We ran PET-MAD (a learned potential, grain ang: 18, relaxed ang: 13) on a Σ13(320) grain boundary in Mo with S for its roomy atom and S for its tight atom and found that its segregation energy per defect is -1.79 eV, its boundary energy is 0.0841 J/m² and its excess volume is 0.915 Å.
We ran PET-MAD (a learned potential) on a Σ5(310) grain boundary in Cu with C in hole 3 and its roomy atom taken out and its tight atom taken out and found that its segregation energy per defect is -0.912 eV, its boundary energy is 0.658 J/m² and its excess volume is 0.389 Å.